Compound, Space group, Case, Method, Remark, PAW-sphere p spin population of the atom [electrons]
monoclinic ZrO2, P21/c, "Pd on Zr's site, charge -1, spin 1/2, about C1 symmetry, nucleus: O with 3 Zr at 2.09 to 2.20 Å and 1 Pd at 2.25 Å, 2.25 Å from the atom with the most spin", hybrid DFT (HSE06), -, 0.081
α-Al2O3, R-3c, "substitutional mercury on the aluminum site, charge +1, spin 1, about C3 symmetry, nucleus: O with 4 Al at 1.86 to 1.98 Å, 4.74 Å from the atom with the most spin, mean of 3 alike", hybrid DFT (HSE06), -, 0.021
ordered Hf0.5Zr0.5O2, Pc, "complex formed by substitutional lanthanum on the zirconium site and substitutional yttrium on the hafnium site, polar orthorhombic phase, Hf and Zr in alternate (001) planes, charge -1, spin 1/2, about C1 symmetry, nucleus: O with 1 O at 2.08 Å, 2 Hf at 2.19 to 2.34 Å and 2 Zr at 2.21 to 2.27 Å, 2.08 Å from the atom with the most spin", hybrid DFT (HSE06), this charge is never the stable one, 0.340
beta-Ga2O3, -, "complex formed by substitutional lithium on the gallium site and substitutional silicon on the gallium site, charge +1, spin 1, on the Ga site with 4 O at a mean 1.84 Å and the Ga site with 4 O at a mean 1.84 Å, about C1 symmetry, nucleus: O with 3 Ga at 1.85 to 2.00 Å, 4.93 Å from the atom with the most spin", hybrid DFT (HSE06), -, 0.113
α-quartz SiO2, P3221, "As on Si's site next to Sn on Si's site, charge 0, spin 1/2, about C1 symmetry, nucleus: O with 1 As at 1.74 Å and 1 Sn at 1.93 Å, 1.74 Å from the atom with the most spin", hybrid DFT (HSE06), this charge is never the stable one, 0.022
periclase (MgO), -, "complex formed by substitutional scandium on the magnesium site and an oxygen monovacancy, charge 0, spin 1/2, about C2v symmetry, nucleus: O with 5 Mg at 2.03 to 2.14 Å and 1 Sc at 2.21 Å, 2.21 Å from the atom with the most spin, mean of 2 alike", hybrid DFT (HSE06), -, 0.018
monoclinic HfO2, P21/c, "Si on Hf's site next to Sn on Hf's site, charge -1, spin 1/2, about C1 symmetry, nucleus: O with 3 Hf at 2.14 to 2.27 Å and 1 Sn at 2.33 Å, 2.33 Å from the atom with the most spin", hybrid DFT (HSE06), this charge is never the stable one, 0.069
hexagonal La2O3, P-3m1, "complex formed by substitutional hafnium on the lanthanum site and substitutional zirconium on the lanthanum site, charge +1, spin 1/2, about Cs symmetry, nucleus: O with 1 Zr at 2.05 Å and 3 La at 2.44 to 2.80 Å, part of the defect, 2.05 Å from the atom with the most spin", hybrid DFT (HSE06), this charge is never the stable one, 0.005
wurtzite AlN, P63mc, "complex formed by substitutional boron on the aluminum site and substitutional scandium on the aluminum site, charge +1, spin 1/2, about Cs symmetry, nucleus: N with 4 Al at 1.87 to 1.90 Å, 2.91 Å from the atom with the most spin, mean of 2 alike", hybrid DFT (HSE06), -, 0.031
hexagonal GaN, -, "substitutional palladium on the gallium site, charge +1, spin 1, about C3v symmetry, nucleus: N with 1 Pd at 1.97 Å and 3 Ga at 2.00 Å, 1.97 Å from the atom with the most spin", hybrid DFT (HSE06), -, -0.002
alpha-quartz GeO2, P3121, "complex formed by substitutional silicon on the germanium site and substitutional yttrium on the germanium site, charge 0, spin 1/2, about C1 symmetry, nucleus: O with 1 Ge at 1.80 Å and 1 Y at 2.48 Å, with the most spin", hybrid DFT (HSE06), "a lower, rearranged state exists", 0.726
rutile SnO2, P42/mnm, "N on O's site next to N on O's site, charge +1, spin 1/2, about C1 symmetry, nucleus: N with 1 N at 1.42 Å and 2 Sn at 2.09 to 2.13 Å, part of the defect and with the most spin", hybrid DFT (HSE06), this charge is never the stable one, 0.452
beta-Si3N4, -, "substitutional mercury on the silicon site, charge +1, spin 3/2, about C1 symmetry, nucleus: N with 2 Si at 1.71 Å and 1 Hg at 2.15 Å, 3.19 Å from the atom with the most spin", hybrid DFT (HSE06), the ground state is unsure, 0.418
cubic Y2O3, Ia-3, "Ge on Y's site next to N on O's site, charge +1, spin 1/2, on the Y site with 6 O at a mean 2.28 Å, about C1 symmetry, nucleus: O with 4 Y at 2.22 to 2.36 Å, 3.16 Å from the atom with the most spin", hybrid DFT (HSE06), -, 0.015
rutile TiO2, P42/mnm, "substitutional silver on the titanium site, charge 0, spin 1/2, about D2h symmetry, nucleus: O with 2 Ti at 1.92 to 2.01 Å and 1 Ag at 2.01 Å, 2.01 Å from the atom with the most spin, mean of 4 alike", hybrid DFT (HSE06), this charge is never the stable one, 0.032